Calculated properties

With r2SCAN meta-GGA, we obtain for In2Al5As4P3 [R3m] (at 2 GPa) a directionally averaged hole effective mass (harmonic mean) of 0.316 m_e.
With DFT (PBEsol), we obtain for Ca2GeSe4 [Cmmm] a ΔEf of -1.1 eV per atom.
With rVV10, we obtain for C22F14 [P2_1/c, monoclinic] (under biaxial strain of -2% in the (010) plane) an electron effective mass of 2.27 m_e.
With SCAN, we obtain for HfTi3Ge2 [P-3m1] (remark: doubtful: the average over energy may be far from the value at the Fermi level itself, and can even change the other way) a DOS within ~0.4 eV of EF of 0.654 states/eV per atom.